r2SCAN-L gives ScCu4Sn (space group F-43m) a formation energy of -0.2 eV/atom. LDA gives β-Li3N (space group P6_3/mmc, hexagonal) (+3% [11-20]/[1-100] shear strain) an electron effective mass of 0.32 m_e. PBEsol gives a free-standing 2D crystal of Si5P (remark: doubtful) a work function of 4.2 eV. PBEsol gives foordite SnNb2O6 a formation energy of -2.5 eV/atom. HSE06 predicts that HfCa6S8 (space group Fm-3m, cubic) (uniaxially strained by +3% along [111]) has a volume of 24 Å³/atom. vdW-DF2 predicts that AgPdHf (space group I4mm, tetragonal) (uniaxially strained by +0.5% along [110]) has a calculated band gap of 0.0 eV. PBEsol gives Co6FeNi (space group Cmmm, orthorhombic) a lowest optical phonon at the zone centre (negative if imaginary) of 125.7 cm⁻¹. PBEsol gives Cd2Ni3Pt3 (space group Pmmm, orthorhombic) (without spin polarization) a lattice constant a of 3.760 Å, a lattice constant b of 3.920 Å, a lattice constant c of 7.681 Å, a density of 14.46 g/cm³ and a mean distance to the nearest neighbour of 2.669 Å. r2SCAN+rVV10 predicts that WMo2N (space group P6_3/mmc, hexagonal) has a volume of 13 Å³/atom. PBEsol predicts that Cs2HAuBr6 (space group I4/mmm, tetragonal) (in the Cs2HAuI6 lattice) (remark: doubtful) has a hole mass (harmonic mean over directions) of 2.131 m_e. MS0 predicts that Xe (space group P63/mmc) (remark: doubtful: it includes the strain energy of another functional's geometry) has an energy relative to the fcc structure of -0.26 meV/atom. HSE06 gives CdRuBa2N (space group P4/mmm, tetragonal) an elastic constant C33 of 269.1 GPa, an elastic constant C44 of 22.83 GPa, a Poisson's ratio (Hill average) of 0.280, a longitudinal speed of sound in a polycrystal of 3.887 km/s, a transverse speed of sound in a polycrystal of 2.150 km/s and an elastic Debye temperature of 240.7 K. HSEsol predicts that Co5Y2P2 (space group P4/mmm, tetragonal) has a calculated band gap of 0.0 eV. SG4 gives ZnPb3SSe3 (space group Cm, monoclinic) a hole mass (harmonic mean over directions) of 0.296 m_e. r²SCAN predicts that Cd3Pt (space group I4/mmm, tetragonal) has a formation energy of -0.2 eV/atom. revTPSS predicts that AuRhZr (space group I4mm, tetragonal) (remark: doubtful: it includes the strain energy of another functional's geometry) has a formation energy of -0.7 eV/atom. HSE06 predicts that Al2CuS3I (space group Cm, monoclinic) has a calculated smallest direct gap of 2.801 eV. rev-vdW-DF2 gives MoNb2TiS8 (space group Imm2, orthorhombic) a volume of 19 Å³/atom. LDA gives Fe3Cr5 (space group Cmmm, orthorhombic) a density of states within about 0.2 eV of the Fermi level of 1.036 states/eV per atom and a largest spin moment on one atom of 0.000 μB. PBEsol gives CdAg3 (space group Pm-3m) a volume of 17 Å³/atom. PBEsol gives EuNi4Sb2 (space group P42/mnm) a volume of 16 Å³/atom. r²SCAN gives SrMgO4 (space group C2) (+0.5% biaxial strain in the (100) plane) an electron effective mass of 1.47 m_e. PET-OMAD-S (machine-learned potential) predicts that Nb3TiB2Sn2 (space group P3m1) (on the lattice of Nb3TiC2Sn2) has an elastic constant C44 of 119.9 GPa, a Poisson's ratio (Hill average) of 0.280, a longitudinal speed of sound in a polycrystal of 5.955 km/s, a transverse speed of sound in a polycrystal of 3.293 km/s and an elastic Debye temperature of 440.2 K. PET-MAD-S 1.6 (machine-learned potential) predicts that YB6 (space group Pm-3m, cubic) (uniaxially strained by +2% along [111]) has a volume of 10 Å³/atom.